| Crystal | Case | Method | Remark | Result |
|---|---|---|---|---|
| As dangling bond with one As, one Ga and one In back-bond near the Al2O3/As-terminated In0.5Ga0.5As(001) interface | 1.4 Å into the In0.5Ga0.5As from interface 2, the lower As-terminated (001) face of In0.5Ga0.5As against Al2O3, total charge 0, reaction: As-H + H2O → As-OH + H2 | RPBE | one path at one site in one model; an end point may not be fully relaxed; may include a change elsewhere in the stack; more than one step, with one saddle converged; the path dips below its start; not checked against measurements | barrier for the forward reaction 1.39 eV |
| Si DB with three O nearest neighbours near the Si(001)/SiO2 interface (model #3) | 3.6 Å into the amorphous SiO2 from interface 2, total charge 0, reaction: Si• + H2S → Si-SH + H | LC-ωPBE | one path at one site in one model; not checked against measurements | barrier for the forward reaction 0.27 eV; energy of the transition state relative to the final state 0.25 eV; ΔE = E_final − E_initial 0.02 eV |
| near-interfacial V_O in an amorphous Al2O3/SiO2 bilayer, both layers amorphous | 5.2 Å into the amorphous Al2O3 from interface 1, total charge +2, reaction: H in the O vacancy + H on a nearby anion → the vacancy + H2 | HSE | one path at one site in one model; an end point may not be fully relaxed; may include a change elsewhere in the stack; not checked against measurements | barrier for the forward reaction 0.50 eV |
| O-Hf2 dangling bond near the amorphous-HfO2/monolayer-MoS2 heterointerface | 1.4 Å into the amorphous HfO2 from interface 2, total charge 0, reaction: O-H + H′2 → O-H′ + HH′ | r2SCAN+rVV10 | one path at one site in one model; not checked against measurements | barrier for the forward reaction 1.26 eV; energy of the transition state relative to the final state 1.29 eV; ΔE = E_final − E_initial -0.03 eV |
| a Ge dangling bond (backed by two Si and one Ge) near the interface of SiO2 on relaxed Si0.5Ge0.5(001) | 0.9 Å into the Si0.5Ge0.5 from interface 1, total charge 0, reaction: Ge-H → H in one of that atom's back bonds | HISS | one path at one site in one model; the same calculation in HSE06 missed its lab check | barrier for the forward reaction 1.80 eV |
| Ge dangling bond back-bonded to two Ge and one O near the HfO2/Ge(001) interface | 0.4 Å into the Ge from interface 2, the lower (001) face of Ge against HfO2, total charge 0, reaction: Ge-H → bare Ge + H in a nearby bond | r²SCAN | one path at one site in one model; not checked against measurements | barrier for the forward reaction 1.68 eV; energy of the transition state relative to the final state 0.52 eV; ΔE = E_final − E_initial 1.16 eV |
| O vacancy near the interface of amorphous HfO2 on one-layer WS2 | 3.2 Å into the amorphous HfO2 from interface 1, total charge 0, reaction: among the atoms of the O vacancy + H2, a step that breaks Hf-H and forms Hf-H | HSE06+D3(BJ) | one path at one site in one model; a more direct path may be much lower; the start was held apart, and is no minimum; a doubtful saddle; no saddle lies above both ends; not checked against measurements | barrier for the forward reaction 0.00 eV |
| Si dangling bond back-bonded to two C and one O near the SiO2/3C-SiC(001) interface | 0.7 Å into the 3C-SiC from interface 1, total charge 0, reaction: Si• + H2 → Si-H + H | HSE | one path at one site in one model; this method missed its lab check | barrier for the forward reaction 0.70 eV; energy of the transition state relative to the final state 0.05 eV; ΔE = E_final − E_initial 0.65 eV |